DFT results

ωB97M-V//PBE0-D3(BJ) gives the gas-phase reaction ZnEtCl → ZnEt + Cl a bond dissociation enthalpy at 298 K of 454.4 kJ/mol, a Gibbs energy of reaction at 298 K and 1 bar of 414 kJ/mol, a Gibbs energy of reaction at 500 K and 1 bar of 386 kJ/mol and a Gibbs energy of reaction at 700 K and 1 bar of 358 kJ/mol.
r²SCAN gives Ru (elemental ruthenium) (P6_3/mmc) (under a constant hydrostatic tension of 2 GPa, in shear on (0001) along [1-100], other stresses relaxed, stress and strain counted from the hydrostatic state) a lowest phonon frequency (over a small supercell's wavevectors without the translations, negative if imaginary, at 12.2% shear strain) of 2.62 THz.
transition-state theory on ωB97M-V//r2SCAN+rVV10 predicts that the reaction O-H* + Ru(tmm)(CO)3 → O-Ru(CO)3(tmm·H)* (Ru(tmm)(CO)3 = tricarbonyl(trimethylenemethane)ruthenium) on amorphous SiO2 with a methylated surface, used as a model of SiOCH, having 2.8 Si-CH3 and 1.4 OH per square nanometer (1.45 nm² cell, gas at 10 Pa) (remark: r2SCAN+rVV10 missed its lab check on sticking probabilities; one patch of a glass that a learned potential made; the product can fall back, so it assumes a further step that takes 1 s; the saddle may be that of another motion; the slab may have a lower form) has a log10 of the net rate per site in s⁻¹, ignoring competing reactions (150 °C) of -8.8, a log10 of the net rate per site in s⁻¹, ignoring competing reactions (250 °C) of -7.3, a log10 of the net rate per site in s⁻¹, ignoring competing reactions (350 °C) of -7.5 and a log10 of the net rate per site in s⁻¹, ignoring competing reactions (450 °C) of -8.3.
rev-vdW-DF2 predicts that the reaction Ni(CH3N(CH3)CH2CHN(CH3)CH3)* → Ni* + CH3N(CH3)CH2CHN(CH3)CH3* on Si-terminated NiSi2(111) (remark: an earlier saddle may be higher) has a Ni-N distance in the transition state (breaking bond) of 3.14 Å, a magnitude of the transition state's imaginary frequency (rigid slab) of 87 cm-1, a net Bader charge on the adsorbate in the transition state of -0.96 e and a zero-point correction to the forward barrier of -0.05 eV.
ωB97M-V/SMD//B3LYP-D4 predicts that OH⁻-mediated Si–O bond scission in the SiO2 model cluster Si(OH)3-OSi(OH)F2 in water (3 further explicit waters, etchant at 1 mol/L, associative path) (remark: this method missed its lab check; the change with temperature is unreliable) has a Gibbs energy barrier at 80 °C (largest rise from the reactants or any minimum reached first) of 71.4 kJ/mol and a log10 of the Eyring rate per bond in s⁻¹ (80 °C, 1 mol/L of etchant) of 2.3.
optB88-vdW//rev-vdW-DF2 predicts that the surface step TiNF3* + H* → TiNF2* + HF* on the N/Ti-terminated (100) face of TiN (remark: the same calculation in rev-vdW-DF2 missed its lab check; freeing the products takes more than this barrier; a reactant or product has no intact minimum) has an activation barrier from the separately adsorbed reactants of 1.70 eV.
r²SCAN predicts that an O atom (bonded to 4 In at 2.10 to 2.37 Å) in amorphous In-Ga-Zn-O (In:Ga:Zn = 10:1:1) (defect-free, quenched sample 1) (remark: such values missed their lab check; a learned potential made the glass) has a quadrupole coupling C_Q of ¹⁷O of 1.34 MHz and a field-gradient asymmetry η of 0.79.
r²SCAN gives Al-site Ir (Ir_Al) in corundum (aluminium oxide) (net spin 0 μB at charge 0 and 1 μB at charge -1) (remark: this method missed its lab check) a transition level above valence band (0/-1) of 5.59 eV and a transition level below conduction band (0/-1) of 1.56 eV.